When the fluorine atom adsorbed on the Sc termination of ScSi(010) (axes c < a < b, 1.7 F atoms/nm², most stable site) is calculated with rev-vdW-DF2, the signed vertical distance of F above the clean slab's top atoms is 1.61 Å, the d_min(F–Sc) is 2.14 Å and the AIM atomic charge q_F is -0.80 e.

When the reaction NH3(g) + CH3* → NH2* + CH4(g) (exchange with a surface group; the molecule's H atom bonds to the surface group's C atom, and the rest of the molecule stays on the surface) at a surface Ga atom on otherwise H-capped GaN(0001) (in-plane strain ε = −1.5%) (H on three top atoms in four, a neighbouring Ga bears H, 1.02 nm² cell) is calculated with r2SCAN+rVV10 (remark: not checked against measurements), the surface reaction barrier from the adsorbed reactant, E_act is 1.50 eV, the apparent barrier referenced to separated reactants is -0.47 eV and the backward barrier from the adsorbed products is 0.21 eV.

When the ligand-exchange pathway from RhH(CO)4 + Ga(CH3)3 to Rh(CH3)(CO)4 + GaH(CH3)2 in the gas phase is calculated with PW6B95-D3(BJ)//ωB97X-D3(BJ) (remark: not checked against measurements; a far lower saddle may exist), the activation enthalpy at 298 K relative to the separated reactants on the singlet surface is 160.4 kJ/mol.

We ran r²SCAN on Sr on Hf's site next to Ti on Hf's site in HfO2 (Pca21) (in its lowest form at each charge) (remark: not checked against measurements) and found that its algebraically smallest eigenvalue of P_ij, the elastic dipole tensor, in the -2 charge state with E_F at the valence-band edge (positive if the crystal expands) is 11.0 eV, its median eigenvalue of P_ij for q = -2 and E_F = E_v (positive = lattice expansion) is 14.3 eV and its highest principal component of the elastic dipole tensor, P_max (charge state -2, Fermi level at the valence band maximum, positive for expansion of the host) is 23.1 eV.

We ran r²SCAN on an O atom (bonded to 2 In and 1 Ga; 3.18 Å from the defect) at an O vacancy holding one H (charge -1; as H on metal; the missing O was bonded to 2 In and 2 Zn; nearest metals Zn at 1.8 Å, Zn at 1.9 Å, In at 2.1 Å, In at 2.6 Å and Zn at 3.7 Å) in amorphous In-Ga-Zn oxide (In:Ga:Zn = 3:1:1) (remark: not checked against measurements; a learned potential made the glass; it may ionize in a larger cell; metals trap two of the electrons, and in HSE06 such forms are almost never as stable as charge +1; without the cell's charged background, about 0.2 eV higher per unit of positive charge; with the core hole its sign may differ) and found that its ΔE_B(O 1s, initial state) with respect to the pristine-film O average is 0.20 eV and its ΔE_B(O 1s, initial state) with respect to the same site in the defect-free cell is -0.01 eV.

When a surface Si atom (bonded to H and 3 N; 0.3 Å below the adsorbate-free surface's top heavy atom) beside intact adsorbed SiHMe3 on bare β-Si3N4(0001) (coverage 0.67 per nm²) is calculated with r2SCAN ΔSCF on r2SCAN+rVV10 geometries (remark: its lab check passed, but had no case like this; the surface is metastable, as it has a lower form; at best metastable, as a reacted form is lower), the Si 2p3/2 BE (vs. E_vac of the adsorbate-free surface, one-point calibration to experiment) is 106.88 eV, the Si 2p3/2 binding energy shift relative to the substrate peak is 0.07 eV, the initial-state term of ΔE_B(Si 2p3/2) relative to the substrate line is 0.17 eV and the screening component of the substrate-referenced silicon 2p3/2 binding-energy shift is -0.10 eV.

We ran r2SCAN+rVV10 on a Cl atom (in Cl4W; bonded to W, and to 2 Ti of the surface; one of 4 alike) of the adsorbed product of the step WCl5 → WCl4* + Cl* on clean Ti(0001) surface (coverage 0.84 per nm²) (remark: the product may have lower forms) and found that its Cl-W bond distance is 2.49 Å, its shortest Cl(adsorbate)–Ti(surface) bond length is 2.45 Å, its longest adsorbate–surface Cl–Ti bond is 2.64 Å and its Δz above the uppermost heavy atom of the adsorbate-free surface is 2.3 Å.

When an O atom (neighbours Ga at 1.86 Å (which has 5 O), Zn at 1.89 Å (5 O), Zn at 1.90 Å (4 O); 3.94 Å from the defect) at an O vacancy (charge +2; the missing O was bonded to 3 In and 1 Zn; nearest metals Zn at 2.0 Å, In at 2.2 Å, In at 2.6 Å, Zn at 2.8 Å and In at 3.2 Å) in a-InGaZnO (In:Ga:Zn = 2:1:2) (1 eV broadening, energy scale calibrated to ZnO's measured peak) is calculated with r2SCAN with half a core hole (remark: such values missed their lab check; a learned potential made the glass), the energy of the 5th of 6 peaks in the oxygen K-edge X-ray absorption spectrum is 543.1 eV and the energy of the 6th of 6 peaks in the oxygen K-edge X-ray absorption spectrum is 546.3 eV.

When thermal ALD of molybdenum films on Mo(111) from MoO2I2, with B2H6 as the second reactant (doses: 10 Pa for 2 s then 100 Pa for 10 s, with 5 s purges) is calculated with a mean-field microkinetic model on optB88-vdW//rev-vdW-DF2 (worse than guessing on published processes) (remark: this model missed its lab check; a real surface may go on oxidising; saturation is unsure, as dense layers rebuild the surface; no growth of Mo, with solid B6O favoured; that may be false, as this functional puts deposition too far uphill), the net GPC (Mo, 100 °C) is 0.00 atoms/nm² and the net GPC (Mo, 200 °C) is 0.00 atoms/nm².

When an O atom (bonded to 1 In, 1 Ga and 2 Zn; 3.23 Å from the defect) at an O vacancy with one H 2.6 Å away (charge -1; as H on metal; the missing O was bonded to 1 In, 1 Ga and 1 Zn; the metals nearest to the vacant site are In at 1.5 Å, Ga at 1.6 Å, Ga at 2.6 Å, Ga at 3.5 Å and Ga at 3.6 Å) in amorphous InGaZnO4 is calculated with r²SCAN (remark: not checked against measurements; a learned potential made the glass; the structure isn't a minimum in HSE06; metals trap two of the electrons, and in HSE06 such forms are almost never as stable as charge +1; without the cell's charged background, about 0.2 eV higher per unit of positive charge; with the core hole its sign may differ), the ΔE_B(O 1s, initial state) with respect to the pristine-film O average is 0.57 eV and the ΔE_B(O 1s, initial state) with respect to the same site in the defect-free cell is -0.18 eV.

We ran HSE06 ΔSCF on r2SCAN+rVV10 geometries on a Ga atom (in C4H10Ga; bonded to 2 C, and to 2 O of the surface) of reacted GaEt3 (split into C4H10Ga (on O) and C2H5CuO (with CuO from the slab, with no bond to the surface)) on bare Cu2O(111) surface (coverage 0.81 per nm²) (remark: its lab check passed, but had no case like this; another termination may be more stable; the surface is metastable, as it has a lower form; includes a rearrangement of the slab; its calibration, in a metal, may not carry over; other products may be lower) and found that its Ga 2p3/2 BE (vs. E_vac of the adsorbate-free surface, one-point calibration to experiment) is 1121.89 eV.

When an O atom (neighbours Ga at 1.82 Å (which has 5 O), Ga at 1.90 Å (5 O), In at 2.14 Å (4 O); 3.18 Å from the defect) at an O vacancy holding one H (charge 0; as H on metal; the missing O was bonded to 1 In and 3 Ga; nearest metals Ga at 1.4 Å, Ga at 2.2 Å, In at 2.3 Å, Ga at 2.7 Å and Ga at 3.3 Å) in amorphous In-Ga-O with In:Ga = 1:2 is calculated with HSE06 on r2SCAN geometries (remark: not checked against measurements; a learned potential made the glass; it may ionize in a larger cell; this form is never the stable one in HSE06), the isotropic hyperfine interaction constant of the ¹⁷O nucleus is -91.0 MHz, the ¹⁷O hyperfine principal value (smallest in magnitude) is -80.0 MHz, the intermediate-magnitude ¹⁷O A-tensor principal component is -80.0 MHz and the ¹⁷O hyperfine coupling A_zz (largest-magnitude principal value) is -112 MHz.

We ran HSE06 on r2SCAN geometries on an O atom (bonded to 1 Ga and 2 Zn; 3.14 Å from the defect) at an O vacancy (charge 0; the missing O was bonded to 1 Ga and 3 Zn; nearest metals Zn at 1.6 Å, Zn at 1.6 Å, Zn at 1.9 Å, Ga at 2.2 Å and Ga at 3.2 Å) in amorphous Ga-Zn-O with Ga:Zn = 1:1 (remark: such values missed their lab check; a learned potential made the glass) and found that its oxygen-17 quadrupolar coupling C_Q is 5.42 MHz.

We ran RPBE//rev-vdW-DF2 on Hacac adsorbed on Ni/Si-terminated NiSi(010) (axes b < a < c) (Hacac: acetylacetone (enol)) (remark: the same calculation in rev-vdW-DF2 missed its lab check) and found that its adsorption energy ΔE_ads (exothermic negative) is -0.52 eV and its E_f [CH4(g)/H2O(g)/H2(g) reference] is 5.60 eV.

When Ga-site Ti in GaP (charge -1, spin 1, about Td symmetry, nucleus: Ti with 4 P at 2.45 Å, part of the defect and with the most spin) is calculated with r2SCAN on HSE06 geometries (remark: transition-metal guests' couplings missed their lab check; much of the isotropic part may be the PAW potential's error; the orbital term is left out, and may be large; in a test radical the isotropic part was over 25% off the all-electron value), the A_iso(⁴⁷Ti) is -1.14 MHz.

When a shorted capacitor of wurtzite Al0.67Sc0.33N (0001) between Ti-ended TiN(111) electrodes (8 cation planes thick, ordered alloy with zigzag chains of the rarer cation, rock-salt TiN strained to fit the film, abrupt single-domain model, with Hf in place of all the outermost cations at its top interface, at the bottom electrode) is calculated with PBEsol on r2SCAN+rVV10 geometries (remark: the same calculation in r2SCAN+rVV10 missed its lab check; the electrode is strained by up to 5.6%; includes any change in the interface's bonding), the electron barrier change ΔΦ_n upon polarization switching (away from the electrode minus toward it) is -1.19 eV.

When Al-site Ge in ordered Ga0.875Al0.125As (No. 216) (an ordered alloy, with the pure elements as reservoirs) is calculated with HSE (remark: not checked against measurements), the defect formation energy at mid-gap is 1.38 eV, the most stable charge state with the Fermi level at midgap is 1 e and the E_f(q = +1, E_F = E_VBM) is 0.64 eV.

When an N vacancy near the interface of SiO2 on GaN(1-100) (4.4 Å into the GaN from interface 1, at a site bonded to 4 Ga) is calculated with HISS (remark: one site in one model; a metastable level in HSE06; the same calculation in HSE06 missed its lab check), the E(+3/+2) − E_V, with E_V of GaN is 0.78 eV and the E(+2/+1) − E_V, with E_V of GaN is 0.76 eV.

We ran r2SCAN+rVV10 on P21/c HfO2 co-doped with 3.12% La on the cation sublattice and 1.56% H on the anion sublattice (stress-free, one quasi-random Hf31LaO63H cell) and found that its average effective coordination number of H is 2.8 and its mean bond length at H sites is 2.063 Å.

We ran HSE on S on Si's site next to interstitial N in diamond cubic Si (Fd-3m) (in its lowest form at each charge) and found that its hydrostatic strain-induced shift in formation energy for charge state q = +1 at ΔV/V = -1.5%, with E_F at the valence band maximum is 96 meV, its hydrostatic strain-induced shift in formation energy for charge state q = +1 at ΔV/V = +1.5%, with E_F at the valence band maximum is -97 meV, its ΔE_f at -2% biaxial strain in the (001) plane, lowest-energy defect orientation, q = +1, E_F = E_VBM is 86 meV, its ΔE_f at +2% biaxial strain in the (001) plane, lowest-energy defect orientation, q = +1, E_F = E_VBM is -96 meV, its change in defect formation energy at -1% strain under uniaxial stress along [110] for charge state +1, most favorable orientation, Fermi level at the VBM is 42 meV and its change in defect formation energy at +1% strain under uniaxial stress along [110] for charge state +1, most favorable orientation, Fermi level at the VBM is -96 meV.

We ran HSE06 on r2SCAN geometries on an H atom (neighbours In at 1.82 Å (which has 4 O), In at 2.27 Å (5 O); nearest O at 2.81 and 2.89 Å) at an O vacancy holding one H (charge +1; as H on metal; the missing O was bonded to 4 In; nearest metals In at 1.9 Å, In at 2.4 Å, In at 2.4 Å, In at 2.8 Å and Zn at 3.5 Å) in amorphous In-Zn-O with In:Zn = 2:1 (remark: such values missed their lab check, which had only other elements; a learned potential made the glass) and found that its C_Q(²H) is 0.058 MHz and its electric field gradient asymmetry parameter is 0.07.

We ran r2SCAN+rVV10 on the reaction In* + F* + CH3SH(g) → In(SCH3)* + HF(g) at a top In atom (originally bonded to 6 F) on InF3(01-12) surface (1.17 nm² cell) (remark: not checked against measurements) and found that its ligand-uptake reaction energy is -0.31 eV.

When an O atom (bonded to 3 In and 1 Zn; to 2 In and 1 Zn without the defect; 3.20 Å from the defect) at an O vacancy with one H 2.6 Å away (charge -1; as H on metal; the missing O was bonded to 1 In, 1 Ga and 2 Zn; the metals nearest to the vacant site are Ga at 1.6 Å, In at 1.7 Å, Zn at 2.2 Å, Zn at 2.3 Å and Zn at 3.6 Å) in amorphous In-Ga-Zn oxide (In:Ga:Zn = 2:1:1) is calculated with LAK on r2SCAN geometries (remark: such values missed their lab check; a learned potential made the glass; metals trap two of the electrons, and in HSE06 such forms are almost never as stable as charge +1), the oxygen-17 quadrupolar coupling C_Q is 3.98 MHz.

We ran DD-r2SCAN on Hf-site Y paired with O-site F in hafnon (HfSiO4) (in its lowest form at each charge) (remark: the supercell may bias an open shell's anisotropy; not checked against measurements) and found that its algebraically smallest eigenvalue of P_ij, the elastic dipole tensor, in the +1 charge state with E_F at the valence-band edge (positive if the crystal expands) is 11.1 eV, its median eigenvalue of P_ij for q = +1 and E_F = E_v (positive = lattice expansion) is 14.5 eV and its highest principal component of the elastic dipole tensor, P_max (charge state +1, Fermi level at the valence band maximum, positive for expansion of the host) is 20.8 eV.

When an N atom (bonded to 3 Ga at 1.84 to 1.85 Å; 2.1 Å from the defect's centre; 6.2 Å into the GaN from the interface at the N face (000-1) of GaN) at a Ga vacancy (charge -3; 6.1 Å into the GaN from the interface at the Ga face (0001) of GaN) in a stack of Al2O3 layer on the (0001) surface of GaN is calculated with PBEsol ΔSCF on HSE06 geometries (remark: atoms' shifts narrowly missed their lab check; one small model of the interface; the glass has partly ordered), the N 1s CLS vs. the mean BE in the defect-free GaN interior is -2.40 eV, the initial-state component of the N 1s binding-energy shift, referenced to the average peak position inside the pristine GaN is -2.46 eV and the core-hole screening term in the nitrogen 1s photoemission shift from the mean line inside the GaN before the defect is introduced is 0.06 eV.

We ran optB88-vdW on rev-vdW-DF2 geometries on an ordered monolayer of the silanetriol C18H40O3Si (O-H* + R-Si(OH)3 → O-Si(OH)2R* + H2O, R = octadecyl) on hydroxylated rutile SnO2(110), with 4.7 terminal OH and 4.7 bridging OH per nm² (remark: not checked against measurements; sensitive to the slab's thickness; the silanes aren't cross-linked; a small difference, which magnifies errors) and found that its differential reaction energy per molecule from 3.11 to 4.66 molecules/nm² (negative = favorable) is -2.0 eV.

When H diffusion in the Rh bulk is calculated with r2SCAN+rVV10 (remark: the same calculation in r2SCAN missed its lab check), the Q_d, including any defect formation is 0.41 eV.

We ran rev-vdW-DF2 on TiI4 on Al-terminated γ-TiAl(110) with 6.6 I nm⁻² preadsorbed (1.37 nm² cell) (remark: this method missed its lab check on clean surfaces; the surface itself rearranges; may include a further rebuilding of the surface; it binds differently on the clean surface) and found that its change in E_ads with respect to the pristine surface (positive = less strongly bound) is 0.45 eV.

We ran PBE0-D3(BJ) on a saddle from the learned potential OrbMol-v2 on the ligand-exchange pathway from MoO2(C2H5)Br + Zn(C2H5)2 to MoO2(C2H5)2 + Zn(C2H5)Br in the gas phase (remark: not checked against measurements; DFT didn't confirm this saddle) and found that its E_el(TS) − ΣE_el(isolated reactants) for the singlet path is -27.5 kJ/mol.

We ran r²SCAN on C11b WSi2 with Ti substituted on W sites at the (103)[010] symmetric tilt grain boundary (one solute atom per 1.00 nm²) (remark: not checked against measurements) and found that its min E_seg vs. substitutional solute in bulk WSi2 (E_seg < 0: segregation favored) is -0.37 eV.

We ran G0W0@ωB97X-D3(BJ)//ωB97X-D3(BJ) on gaseous SiH3(NHMe) (name: (methylamino)silane) and found that its ionization energy of occupied level 7, counted from the highest, degenerate levels grouped is 18.3 eV.

When the reaction 5 Ni(tmeda)Cl2(g) + 13/2 [Al(N(CH3)2)3]2(g) → Ni5Al3(s) + 10 Al(N(CH3)2)2Cl(g) + 5 tmeda(g) + 19 CH3NCH2(g) + 19/2 H2(g) (tmeda: tetramethylethylenediamine) is calculated with optB88-vdW//rev-vdW-DF2 (remark: this method missed its lab check, putting depositions too far uphill), the E_elec(products) − E_elec(reactants) is 29.20 eV, the reaction free energy at 200 °C with each gas at 1 bar is -1.13 eV, the reaction free energy at 300 °C with each gas at 1 bar is -6.56 eV and the reaction free energy at 400 °C with each gas at 1 bar is -11.99 eV.